{"formula": "HCl* dissociation into Cl* and H* on O-covered Mo(110) (10.7 O atoms nm⁻²)", "case": "1.12 nm² cell", "xc": "r2SCAN+rVV10//rev-vdW-DF2", "remark": "the same calculation in rev-vdW-DF2 missed its lab check on clean surfaces' barriers; the layer has a lower arrangement that the search missed; any barrier to entering the layer is left out; the saddle is mainly another motion than the bond's breaking", "apparent activation barrier, referenced to the gas-phase reactant [eV]": -0.22}
{"formula": "reaction Rh(acac)(cod)* → Rh(CH3C(O)CHC(CH2)O)(cod)* + H* on Rh(111) precovered with 3.8 NH per nm²", "case": "1.57 nm² cell, acac: acetylacetonate, cod: 1,5-cyclooctadiene", "xc": "r2SCAN+rVV10//rev-vdW-DF2", "remark": "the same calculation in rev-vdW-DF2 missed its lab check on clean surfaces' barriers; the barrier may be too high, as the path starts above the reactants' lowest state; any barrier to entering the layer is left out; the slab's lower magnetic state isn't used", "apparent activation barrier, referenced to the gas-phase reactant [eV]": -1.92}
{"formula": "reaction Ru(EtCp)(dmpd)* → Ru(CH3C(CH2)CC(CH2)CH3)(EtCp)* + H* on Ru(10-11)", "case": "dmpd: 2,4-dimethylpentadienyl", "xc": "RPBE//rev-vdW-DF2", "apparent activation barrier, referenced to the gas-phase reactant [eV]": 1.49}
{"formula": "CH2NH* → CH2N* + H* on C49 TiSi2(021) (Si-terminated, a < c < b setting)", "xc": "r2SCAN+rVV10//rev-vdW-DF2", "remark": "the same calculation in rev-vdW-DF2 missed its lab check", "apparent activation barrier, referenced to the gas-phase reactant [eV]": -1.14}
{"formula": "the reaction CH3OH* → CH3O* + H* on Ir(111) precovered with 13.6 F per nm²", "case": "1.03 nm² cell", "xc": "r2SCAN+rVV10//rev-vdW-DF2", "remark": "the same calculation in rev-vdW-DF2 missed its lab check on clean surfaces' barriers; any barrier to entering the layer is left out", "apparent activation barrier, referenced to the gas-phase reactant [eV]": -0.41}
{"formula": "elementary step AlH2Cl* → AlHCl* + H* on the Al-terminated (110) surface of γ-TiAl", "xc": "rev-vdW-DF2", "remark": "this method missed its lab check", "apparent activation barrier, referenced to the gas-phase reactant [eV]": -1.96}
{"formula": "HI(a) → H(a) + I(a) step on a tetragonal MoSi2(112) slab with Si termination and a pre-existing O adlayer of 14.5 atoms per nm²", "case": "1.24 nm² cell", "xc": "optB88-vdW//rev-vdW-DF2", "remark": "the same calculation in rev-vdW-DF2 missed its lab check on clean surfaces' barriers; the layer has a lower arrangement that the search missed; the surface itself rearranges; may include a further rebuilding of the surface; any barrier to entering the layer is left out", "apparent activation barrier, referenced to the gas-phase reactant [eV]": -0.66}